CHGNet 0.3.0 (machine-learned potential) run on Mg4Zn3O7 (R3m, #160), ε_biax = -3% in the (11-20) plane finished: E(ε) − E(0) = 15.61 meV per atom, average in-plane stress (tensile positive) = -8.689 GPa
PET-MAD-S 1.6+D3(BJ) (machine-learned potential) run on Hf2GeSiO8 (P-4m2), +1% biaxial strain in the (001) plane finished: E(ε) − E(0) = 2.012 meV per atom, average in-plane stress (tensile positive) = 2.732 GPa
r2SCAN run on corundum-type In2O3 (R-3c), +2.25% shear strain between [1-100] and [11-20] finished: E(ε) − E(0) = 1.475 meV per atom, tangential stress = 1.585 GPa
Stillinger-Weber (force field) run on 15R-ZnS, strained +0.75% in shear between [1-100] and [11-20] finished: E(ε) − E(0) = 0.079 meV per atom, tangential stress = 0.173 GPa
PET-OMAD-S (machine-learned potential) run on Al2TeO6 (P-31m, #162), ε_biax = +1.5% in the (11-20) plane finished: E(ε) − E(0) = 5.627 meV per atom, average in-plane stress (tensile positive) = 6.110 GPa
OFR2 run on RbYbSe2 (R-3m), -0.5% biaxial strain in the (0001) plane (remark: 4f levels left out) finished: E(ε) − E(0) = 0.494 meV per atom, average in-plane stress (tensile positive) = -0.451 GPa
CHGNet 0.3.0 (machine-learned potential) run on Ba5SrTi4O14 (Amm2), -0.5% uniaxial strain along [001] finished: E(ε) − E(0) = 0.148 meV per atom, stress along the uniaxial loading direction (positive for tension) = -0.643 GPa
MACE-MPA-0 (machine-learned potential) run on VPd3 (Pm-3m, #221), ε_biax = -1% in the (001) plane finished: E(ε) − E(0) = 2.541 meV per atom, average in-plane stress (tensile positive) = -2.791 GPa
EAM (force field) run on Pt3Cu4 (R3m, #160), ε_biax = +1.5% in the (10-10) plane finished: E(ε) − E(0) = 3.602 meV per atom, average in-plane stress (tensile positive) = 2.905 GPa
PBEsol run on A15 Nb3Sn (Pm-3n), +1% biaxial strain in the (001) plane (remark: doubtful) finished: E(ε) − E(0) = -0.344 meV per atom
PBEsol run on PbSnSeTe (P4mm), -3% uniaxial strain along [001] (remark: doubtful) finished: E(ε) − E(0) = 9.769 meV per atom
rigid-ion Morse (force field) run on Sr2GeO4 (Fddd, #70), +1.6% [100] uniaxial strain, lateral dimensions fixed finished: E(ε) − E(0) = 1.499 meV per atom, stress along the uniaxial loading direction (positive for tension) = 1.776 GPa
PBEsol run on SrCaTi4O10 (P1, #1), ε_biax = -1% in the (100) plane finished: E(ε) − E(0) = 1.728 meV per atom, average in-plane stress (tensile positive) = -1.901 GPa
MACE-MPA-0 (machine-learned potential) run on Pd7Al (I4/mmm, #139), +1.6% biaxial strain parallel to (001), zero out-of-plane strain finished: E(ε) − E(0) = 7.313 meV per atom, average in-plane stress (tensile positive) = 4.620 GPa
r2SCAN run on scheelite-type ZrGeO4, ε_biax = -0.5% in the (001) plane finished: E(ε) − E(0) = 0.904 meV per atom, average in-plane stress (tensile positive) = -2.406 GPa
PET-MAD-S 1.6 (machine-learned potential) run on NiSi (Pmmn, #59), strained +5.4% in shear between [010] and [100] finished: E(ε) − E(0) = 10.50 meV per atom, tangential stress = 5.554 GPa
PET-MAD-S 1.6 (machine-learned potential) run on Hf2NbMo3 (R-3m), +2% biaxial strain in the (0001) plane finished: E(ε) − E(0) = 13.69 meV per atom, average in-plane stress (tensile positive) = 5.476 GPa
PBEsol run on Cu4AlGa2BS8 (C2, #5), ε_biax = -1.5% in the (001) plane (remark: doubtful: two programs disagree under PBEsol) finished: E(ε) − E(0) = 4.367 meV per atom
PET-OMat-S (machine-learned potential) run on TiMoCo3Pt3 (P-4m2, #115), ε_biax = -1.5% in the (001) plane finished: E(ε) − E(0) = 5.880 meV per atom, average in-plane stress (tensile positive) = -4.661 GPa
r2SCAN run on CaFe2Si2 (I4/mmm, #139), [001] axis strained uniaxially by -3% (remark: doubtful) finished: E(ε) − E(0) = 6.929 meV per atom, stress along the uniaxial loading direction (positive for tension) = -4.621 GPa
PET-OMAD-S (machine-learned potential) run on W5Mo4 (I4/mmm), +4.5% uniaxial strain along [110] finished: E(ε) − E(0) = 26.15 meV per atom, stress along the uniaxial loading direction (positive for tension) = 12.07 GPa
r2SCAN run on NbVO5 (P4/nmm, #129), [001] axis strained uniaxially by +2% finished: E(ε) − E(0) = 1.017 meV per atom, stress along the uniaxial loading direction (positive for tension) = 1.399 GPa
PBEsol run on SiGe (P-6m2, #187), ε_biax = +1.5% in the (10-10) plane finished: E(ε) − E(0) = 5.409 meV per atom, average in-plane stress (tensile positive) = 2.651 GPa
r2SCAN run on Ba2Si3O8 (P2_1, #4), ε_biax = +1.5% in the (001) plane finished: E(ε) − E(0) = 2.258 meV per atom, average in-plane stress (tensile positive) = 1.524 GPa
SevenNet-l3i5 (machine-learned potential) run on Zn2Sn2BiAsSb2 (P1, #1), +2.4% [001] uniaxial strain, lateral dimensions fixed finished: E(ε) − E(0) = 3.294 meV per atom, stress along the uniaxial loading direction (positive for tension) = 1.371 GPa
PET-OMAD-S (machine-learned potential) run on Ti2InN MAX phase, ε_biax = +1.5% in the (0001) plane finished: E(ε) − E(0) = 4.539 meV per atom, average in-plane stress (tensile positive) = 3.388 GPa
PET-OMat-S (machine-learned potential) run on YBiO4 (I4_1/amd, #141), ε_biax = -1.6% in the (001) plane finished: E(ε) − E(0) = 4.524 meV per atom, average in-plane stress (tensile positive) = -2.858 GPa
PET-OMat-S (machine-learned potential) run on Mg4Ce2PtCu (Amm2, #38), strained +2.25% in shear between [100] and [010] finished: E(ε) − E(0) = 1.783 meV per atom, tangential stress = 1.121 GPa
SevenNet-l3i5+D3(BJ) (machine-learned potential) run on antifluorite Mg2Ge (Fm-3m, #225), ε_biax = +2% in the (111) plane finished: E(ε) − E(0) = 4.847 meV per atom, average in-plane stress (tensile positive) = 1.786 GPa
MACE-MPA-0 (machine-learned potential) run on Ag13In3 (Amm2), +2% uniaxial strain along [100], other dimensions held finished: E(ε) − E(0) = 1.981 meV per atom, stress along the uniaxial loading direction (positive for tension) = 1.648 GPa
rVV10 run on C3H12AlN (R3m, #160), ε_biax = +2.4% in the (11-20) plane finished: E(ε) − E(0) = 0.052 meV per atom, average in-plane stress (tensile positive) = 0.164 GPa
GFN1-xTB (tight binding) run on Si5GeSn4 (R3m, #160), +1% biaxial strain parallel to (10-10), zero out-of-plane strain finished: E(ε) − E(0) = 2.461 meV per atom, average in-plane stress (tensile positive) = 1.439 GPa